Calculated properties

r2SCAN run on Tm2O2(CN2) (P-3m1), absolute temperature 600 K finished: cubic anharmonic force as a percentage of the harmonic force at classical thermal displacements = 22, four-phonon percentage of the total scattering rate of heat-carrying phonons = 17, coherences' conductivity κC as a percentage of total lattice thermal conductivity = 10
r2SCAN run on monoclinic sodium antimony disulfide finished: ΔHf = -0.81 eV per atom
HSE06+SOC run on CaGa2Se2S2 (Cccm), hole-type charge carriers finished: thermopower S with 1e+18 carriers/cm³ at 300 K = 528 μV/K, thermopower S with 1e+19 carriers/cm³ at 300 K = 332 μV/K, thermopower S with 1e+20 carriers/cm³ at 300 K = 151 μV/K, thermopower S with 1e+21 carriers/cm³ at 300 K = 40 μV/K
r²SCAN+rVV10 run on K6InTe4Cl (P63mc) finished: spontaneous polarization Ps = 5.4 μC/cm2, upper limit of the energy barrier to polarisation reversal = 56.9 meV/atom, upper bound to the double-well depth of the polar distortion = 56.9 meV/atom, energy difference ΔE (non-polar reference minus polar structure) = 56.9 meV/atom
r2SCAN run on Sr4Zr4O11 (P1) finished: largest ωLO among the polar modes = 782 cm⁻¹
r2SCAN run on Ba4ZrO6 (R-3c), absolute temperature 600 K finished: lattice thermal conductivity along the a axis within a single 100 nm grain = 0.99 W m⁻¹ K⁻¹, lattice thermal conductivity along the b axis within a single 100 nm grain = 0.99 W m⁻¹ K⁻¹, intragranular κ_lat along the c axis (grain size 100 nm) = 1.5 W m⁻¹ K⁻¹
r2SCAN run on Sr6CdHf(BO3)6 (R-3) finished: εs = 11.9
r2SCAN run on La2NTeF (I-4m2) finished: root-mean-square displacement of La along one axis at 298 K = 0.086 Å, root-mean-square displacement of N along one axis at 298 K = 0.088 Å, root-mean-square displacement of Te along one axis at 298 K = 0.103 Å, root-mean-square displacement of F along one axis at 298 K = 0.094 Å
r2SCAN run on Sc2GeO5 (C2/c) finished: maximum phonon frequency = 870 cm⁻¹, highest Γ-point LO phonon wavenumber = 870 cm⁻¹, phonon band centre = 397 cm⁻¹, equivalent Debye temperature for the first phonon frequency moment = 762 K, largest gap in the vibrational density of states (VDOS) = 0 cm⁻¹, zero-point vibrational energy = 73.9 meV/atom
r²SCAN+U+rVV10 and HSE06 run on MoN2F5 (Immm) finished: frequency ω of the strongest infrared-active mode = 481 cm⁻¹, IR intensity of the most intense mode = 702 km/mol, total IR intensity = 2169 km/mol, largest ωLO among the polar modes = 770 cm⁻¹
r2SCAN run on Hf(H2PO4)(PO4)·2H2O (P21) (remark: signs depend on the cell's orientation) finished: d22 (SHG) = -0.27 pm/V, d16 (SHG) = 0.13 pm/V, d23 (SHG) = -0.05 pm/V, d14 (SHG) = -0.02 pm/V
r²SCAN+rVV10 run on gamma′-gallium selenide finished: hull distance = 0.0 meV/atom, cohesion energy = 3.54 eV per atom, ρ_calc = 5.02 g/cm^3; vs observed: GaSe (phase not stated): density 5.03 g/cm³ (298 K)
PBEsol+SOC run on LaIr3B2 (P6/mmm) finished: unscreened plasma energy ħω_pl = 4.0 eV, rms electron speed at EF = 0.47 ×10⁶ m/s, density of states at the Fermi level for both spins = 0.37 per eV per atom, electron–phonon coupling constant λ = 0.69, electron-phonon coupling parameter for transport = 0.78, λtr-weighted median phonon energy = 8.7 meV
r²SCAN and r²SCAN+rVV10 run on YAgP2S6 (P-31c) finished: ε∞ = 5.54, ionic dielectric constant = 3.84, real part of the refractive index = 2.35, n_max − n_min = 0.406, sub-bandgap reflectance = 0.163, electronic polarizability volume = 32.2 Å³ per formula unit
HSE06 run on Na5CuO2S (P4/mmm) finished: ε∞ = 3.02, real part of the refractive index = 1.74, n_max − n_min = 0.009, sub-bandgap reflectance = 0.072, electronic polarizability volume = 15.9 Å³ per formula unit
r2SCAN run on CaAgVO4 (Pnma) finished: gravimetric heat capacity at constant volume (298 K) = 0.521 J/g·K
HSE06 run on full-Heusler Ba2AuSb finished: ε∞ = 15.0, real part of the refractive index = 3.88, n_max − n_min = 0.000, sub-bandgap reflectance = 0.348, electronic polarizability volume = 27.1 Å³ per formula unit
r²SCAN+SOC run on AuSbO3 (C2/m) (remark: The undoped crystal's own electrons and holes change the coefficient by 10 μV/K or more up to 10²⁰ per cm³ at 300 K, up to 10²⁰ at 600 K and up to 10²¹ at 900 K, and the second set's often at heavier doping and lower temperature too. Those values, of which some even have their sign reversed, hang on the overlap, and on giving electrons and holes the same relaxation time. r2SCAN can close a real gap. HSE06 gives these bands a gap of 0.44 eV) finished: carrier concentration n = p in the undoped material at 300 K = 3.7e+19 per cm³, carrier concentration n = p in the undoped material at 600 K = 8.7e+19 per cm³, carrier concentration n = p in the undoped material at 900 K = 1.4e+20 per cm³
r2SCAN run on LaAl12O19 (P63mc) (remark: has imaginary modes) finished: largest imaginary phonon frequency = -406 cm⁻¹
r2SCAN run on Ca3Ga2P4 (C2/c), absolute temperature 600 K finished: lattice component of thermal conductivity (κl) = 1.1 W m⁻¹ K⁻¹, lattice thermal conductivity without isotope scattering = 1.1 W m⁻¹ K⁻¹, lattice thermal conductivity including grain-boundary scattering (100 nm grains) = 0.94 W m⁻¹ K⁻¹, lattice contribution to the thermal diffusivity = 0.61 mm²/s, volumetric heat capacity at constant volume = 1.82 MJ/(m³ K), heat-capacity-weighted anharmonic phonon linewidth as a percentage of frequency = 6.6
r2SCAN run on cadmium metagermanate perovskite (Pnma), absolute temperature 600 K finished: a-axis phonon thermal conductivity κph = 3.6 W m⁻¹ K⁻¹, lattice thermal conductivity along the b axis = 3.8 W m⁻¹ K⁻¹, κL,c = 3.7 W m⁻¹ K⁻¹
r2SCAN run on HoPS (Pnma), at 300 K finished: heat-carrier mean free path (median) = 32 nm, median vg of heat-carrying phonons = 2.4 km s⁻¹, median lifetime of heat-carrying phonons = 13 ps
HSE06+SOC run on Ag2AuPS4 (Fmm2), holes finished: maximum S²σ/τ at 300 K for abs(S) ≥ 100 μV/K = 14 ×10¹⁰ W/(m K² s)
HSE06+SOC run on thallium indium disulfide-III, conduction-band electrons finished: thermopower S with 1e+18 carriers/cm³ at 900 K = -427 μV/K, thermopower S with 1e+19 carriers/cm³ at 900 K = -353 μV/K, thermopower S with 1e+20 carriers/cm³ at 900 K = -170 μV/K
r2SCAN run on Zn3BeSe4 (P-43m) finished: effective LO phonon energy ħω_LO = 35 meV
r2SCAN run on cubic spinel zinc indate finished: cell volume per atom = 12.7 Å^3/atom
r²SCAN+rVV10 run on Bi2InS4 (Pbam) finished: shortest In–S bond length = 2.64 Å, shortest Bi–S bond length = 2.70 Å
r2SCAN run on orthorhombic magnesium tin nitride finished: largest ωLO among the polar modes = 720 cm⁻¹
r2SCAN run on Ba2YAg5S6 (C2/m) finished: largest ωLO among the polar modes = 334 cm⁻¹
r2SCAN run on ZrNiBC (P4/nmm) finished: electron–phonon coupling constant λ = 0.58, Σλ_ν/λ for the three lowest phonon branches (ν = 1–3) = 21 %, superconducting transition temperature = 4.6 K, Tc (anisotropic) = 6.3 K, Tc^McMillan = 5.3 K, superconducting transition temperature from the Allen–Dynes formula = 5.4 K
r2SCAN run on Rh3VS4 (P-43m) finished: root-mean-square displacement of Rh along one axis at 0 K = 0.045 Å, root-mean-square displacement of V along one axis at 0 K = 0.039 Å, root-mean-square displacement of S along one axis at 0 K = 0.052 Å
r2SCAN run on Sr3CuIrO6 (C2/c) finished: mean on-site interatomic force constant (IFC) for Sr = 121 N/m, mean on-site interatomic force constant (IFC) for Cu = 191 N/m, mean on-site interatomic force constant (IFC) for Ir = 612 N/m, mean on-site interatomic force constant (IFC) for O = 162 N/m